r²SCAN+rVV10 gives C12H28NiP2Se4 in P21/c (at 6 GPa) a maximum first-shell bond length around phosphorus of 1.811 Å and a (V − V$_0$)/V$_0$ of -21.48 %.
DFT-HSE06 gives PtPdNiSi$_3$ in Pm a mean density of states in a window of roughly ±0.4 eV centred on E$_F$ of 0.214 states/eV per atom.
DFT-HSE06 predicts that Ba$_2$Sc$_2$Sn$_2$O in I4/mmm (lattice parameters set to Ba$_2$Y$_2$Sn$_2$O values) has a theoretical electronic band gap of 0.00 eV.
DFT (LDA) gives TaNb3As2P2 in Cm (remark: doubtful: it includes the strain energy of another functional's geometry) a formation energy of -0.88 eV per atom.
DFT-PBEsol predicts that VCoNi2Si8 in R-3m (at 6 GPa) has a mean density of states in a window of roughly ±0.4 eV centred on E$_F$ of 0.315 states/eV per atom.
MACE-MPA-0 (machine-learned potential) predicts that SrPt$_4$Sb$_6$ in C2/c has a lowest optical phonon frequency at Γ (imaginary shown as negative) of 30.73 cm⁻¹.
PET-OMat-S (machine-learned potential) predicts that FeGa$_2$Al$_6$ in P$\bar{6}$2m has a Voigt–Reuss–Hill shear modulus of 30.42 GPa, a Hill Young's modulus E$_H$ of 81.20 GPa, a C11 of 148.6 GPa, a C12 of 58.72 GPa, a C13 of 59.89 GPa and a C33 of 97.33 GPa.
r²SCAN+rVV10 predicts that α-perfluoromethane in C2/c (pressure: 4 GPa) has a theoretical electronic band gap of 10.84 eV.
DD-r²SCANH gives Cs$_2$KCrF$_6$ in Fm$\bar{3}$m a theoretical electronic band gap of 10.01 eV.
SOGGA predicts that FrMnBi in P4/nmm has a total magnetic moment per atom of 0.00 Bohr magnetons per atom.
MACE-MPA-0 (machine-learned potential) gives K$_3$RhO$_4$ in I4/mmm (remark: without LO-TO splitting) a highest-frequency Γ mode without LO–TO splitting of 695 cm⁻¹.
DFT-PBEsol predicts that NiPdAuZn$_3$ in I4/mmm ((110)-plane biaxial strain: +1.5%) has a mean atomic volume of 13.7 Å^3/atom.
DFT-PBEsol predicts that a sheet of NbWTe4 (+2% uniaxial strain in its plane, at right angles to a shortest lattice vector, other dimensions held) has a vacuum work function of 5.02 eV.
DFT-r2SCAN gives CrAl$_{12}$ in Im$\bar{3}$ (remark: without LO-TO splitting) a highest-frequency Γ mode without LO–TO splitting of 378 cm⁻¹.
DFT-r2SCAN predicts that Fe$_3$Co$_2$ in C2/c has an avg. NN distance at the Fe site (12 neighbors) of 2.408 Å.
DFT-r2SCAN gives indium orthoarsenate in C222$_1$ a θ$_D$ from the mean sound velocity of 202.9 K.